{"compound": "zirconium silicon selenide (ZrSiSe)", "space_group": "P4/nmm, tetragonal", "method": "PET-OMAD-S (machine-learned potential)", "formation enthalpy [eV atom⁻¹]": -1.19}
{"compound": "BiSb3Te6", "space_group": "Pm", "method": "PBE+D3(BJ)", "formation enthalpy [eV atom⁻¹]": -0.15}
{"compound": "NbVAs4", "space_group": "Cm", "method": "PBE", "formation enthalpy [eV atom⁻¹]": -0.46}
{"compound": "ordered Pb3Sn2Se0.5S1.5Te3", "space_group": "C2, monoclinic", "method": "PBE", "remark": "doubtful: it includes the strain energy of another functional's geometry", "formation enthalpy [eV atom⁻¹]": -0.37}
{"compound": "ordered Si0.5Ge0.5O2", "space_group": "Cmmm, orthorhombic", "method": "PW91", "remark": "doubtful: it includes the strain energy of another functional's geometry", "formation enthalpy [eV atom⁻¹]": -2.09}
{"compound": "cesium tetrabromopalladate(II) (Cs2PdBr4)", "space_group": "P4/mmm, tetragonal", "method": "PET-OMAD-S (machine-learned potential)", "formation enthalpy [eV atom⁻¹]": -1.32}
{"compound": "ordered InAs0.25Sb0.75", "space_group": "Amm2, orthorhombic", "method": "PET-OMat-S+D3(BJ) (machine-learned potential)", "formation enthalpy [eV atom⁻¹]": -0.05}
{"compound": "rubidium hexafluoroantimonate (RbSbF6)", "space_group": "R-3, rhombohedral", "method": "r2SCAN", "formation enthalpy [eV atom⁻¹]": -2.79}
{"compound": "Si5C3Ge2", "space_group": "I-4m2, tetragonal", "method": "MACE-MPA-0 (machine-learned potential)", "remark": "doubtful: it relaxed to a cell whose proportions differ from the given one's by over 8%", "formation enthalpy [eV atom⁻¹]": 0.10}
{"compound": "ordered PdGe0.5Si0.5", "space_group": "Pmn2_1, orthorhombic", "method": "PBE", "remark": "doubtful: it includes the strain energy of another functional's geometry", "formation enthalpy [eV atom⁻¹]": -0.44}
{"compound": "ZrV2W3Si3", "space_group": "Amm2, orthorhombic", "method": "LAK", "remark": "doubtful: it includes the strain energy of another functional's geometry", "formation enthalpy [eV atom⁻¹]": -0.29}
{"compound": "ordered HfSn0.5Ge0.5Si2O8", "space_group": "P-4m2, tetragonal", "method": "PBE", "formation enthalpy [eV atom⁻¹]": -2.55}
{"compound": "ordered BiSbSe0.5Te2.5", "space_group": "Pm, monoclinic", "method": "PBE+D3(BJ)", "formation enthalpy [eV atom⁻¹]": -0.20}
{"compound": "lanthanum tantalate (LaTaO4)", "space_group": "P2/c, monoclinic", "method": "LAK", "remark": "doubtful: it includes the strain energy of another functional's geometry", "formation enthalpy [eV atom⁻¹]": -3.64}
{"compound": "Y3InP2N2", "space_group": "P4/mmm, tetragonal", "method": "r2SCAN", "formation enthalpy [eV atom⁻¹]": -1.10}
{"compound": "FeCoSi4", "space_group": "C2/m, monoclinic", "method": "WC", "remark": "doubtful: it includes the strain energy of another functional's geometry", "formation enthalpy [eV atom⁻¹]": -0.44}